Computed values

* interstitial F in the Rh(100) subsurface, least tightly bound of 6 adsorbed F per cell (10.4 per nm²), incorporated at its most favorable site up to 2.15 Å into the slab, with the others kept on the surface: BEEF-vdW on rescaled rev-vdW-DF2 geometries (remark: the same calculation in rev-vdW-DF2 missed its lab check on pure metals; metastable, as a structure with another adatom moved lies lower) energy with respect to surface-adsorbed F 2.32 eV
* H_i near the Si3N4/Al0.25Ga0.75N interface, both polar faces of Al0.25Ga0.75N, 2.0 Å into the amorphous Si3N4 from interface 2, the N face, (000-1), of Al0.25Ga0.75N against Si3N4, bonded to 1 N at charge +1, bonded to 1 N at charge -1: TASK (remark: one site in one model; includes a wider rearrangement of the stack; the defect moves or rebonds away from this site; the H stays a proton, with its electrons on the stack's own atoms; not converged with the cell's size; the same calculation in HSE06 missed its lab check) Et − Ev (+1/-1), Al0.25Ga0.75N 2.13 eV
* β-ZrF4(100) with one added ZrF4 unit, ligand transfer F* + Si(CH3)4 → CH3* + SiF(CH3)3, which hands CH3 to the added Zr atom (originally bonded to 6 F), 1.54 nm² cell: transition-state theory on r2SCAN+rVV10 (remark: this method missed its lab check on barriers; a lower path may exist) log10(k/s⁻¹) from the adsorbed state at 150 °C -6.7, log10(k/s⁻¹) from the adsorbed state at 250 °C -3.2, log10(k/s⁻¹) from the adsorbed state at 350 °C -0.9
* 4H-SiC in P63mc, Mg on Si's site next to Ti on Si's site, 4H polytype, charge -2, C1 symmetry, local vibrational mode: the 4th highest of 5, mostly of atoms other than the defect's Mg, in a phonon gap: DFT-r2SCAN (remark: its lab check passed, but had no case like this) change in harmonic vibrational wavenumber when magnesium-26 replaces magnesium-24 in the defect center -1.6 cm-1
* IrO(CH2CHCHCH2) adsorbed on Ir(100): optB88-vdW//rev-vdW-DF2 (remark: the same calculation in rev-vdW-DF2 missed its lab check; some starts fell apart, so it may be short-lived) formation energy relative to Ir(s), CH4(g), H2O(g) and H2(g) 3.01 eV
* monoclinic HfO2 in P21/c, Ti on Hf's site next to interstitial N, charge 0, spin 1/2, about C1 symmetry, nucleus: O with 3 Hf at 2.05 to 2.09 Å, 3.17 Å from the atom with the most spin: PBEsol on HSE06 geometries (remark: this charge is never the stable one) isotropic part of the ¹⁷O hyperfine tensor -8.05 MHz, A_dip(¹⁷O) (A∥ = A_iso + 2A_dip) -6.14 MHz, nuclear quadrupole coupling constant of ¹⁷O -0.93 MHz, Voronoi spin population of the atom 0.037 electrons
* bixbyite In2O3(111) with a bridging hydroxyl coverage of 3.4 OH/nm², reaction O-H* + Si2Cl6 → O-Si(SiCl3)Cl2* + HCl (first ligand exchange; SiCl3 = trichlorosilyl), cell cross-section 1.78 nm² parallel to the surface: ωB97M-V//r2SCAN+rVV10 (remark: r2SCAN+rVV10 missed its lab check on barriers; a more strongly bound state lies off this path; other bonds change too) forward reaction barrier from the adsorbed state 0.61 eV
* wurtzite-phase Al0.67Sc0.33N (0001) layer between two grounded Ti-terminated TiN (111) contacts, 8 cation planes thick, ordered alloy with zigzag chains of the rarer cation, rock-salt TiN strained to fit the film, single domain, with In in place of all the outermost cations at its top interface, at the top electrode: LDA on r2SCAN+rVV10 geometries (remark: the same calculation in r2SCAN+rVV10 missed its lab check; the electrode is strained by up to 5.6%; an interface reacted; includes any change in the interface's bonding) electron barrier change ΔΦn upon polarization switching (away from the electrode minus toward it) 0.74 eV
* surface reaction MoI4(a) → MoI3(a) + I(a) on the Si termination of Mo3Si(110) in the presence of 8.9 preadsorbed Si atoms per nm², 1.35 nm² of surface per periodic cell: harmonic transition-state theory on r2SCAN+rVV10//rev-vdW-DF2 (remark: the same calculation in rev-vdW-DF2 missed its lab check on clean surfaces' barriers; may be too fast, as any rise to the separated fragments isn't counted) 200 °C forward rate constant, log10(k/s⁻¹) 10.4, 300 °C forward rate constant, log10(k/s⁻¹) 10.7, 400 °C forward rate constant, log10(k/s⁻¹) 10.9, log10 of the reactive uptake coefficient per gas-surface collision at T = 300 °C 0.0
* C adatom on Si-precovered (13.7 per nm²), Si-terminated NbSi2(10-12), 1.53 nm² of surface per periodic cell: optB88-vdW//rev-vdW-DF2 (remark: the same calculation in rev-vdW-DF2 missed its lab check on clean surfaces; the layer has a lower arrangement that the search missed) reaction energy of formation from gaseous CH4 and gaseous H2 1.58 eV, change in adsorbate binding energy from the clean surface (positive = weakened, negative = strengthened) -0.15 eV
* gaseous Pt(CO)2(thf), name: dicarbonyl(tetrahydrofuran)platinum: ωB97X-D3(BJ) Hirshfeld charge of the platinum atom 0.05 e, lowest CO ligand charge (Hirshfeld) -0.08 e, highest Hirshfeld charge on any carbonyl ligand -0.06 e, Hirshfeld partial charge on the C4H8O ligand 0.09 e
* a single B adatom on monolayer 1T-SnS2: DFT-PBEsol (remark: not checked against measurements) Ead, free-atom reference (negative for exothermic adsorption) -6.022 eV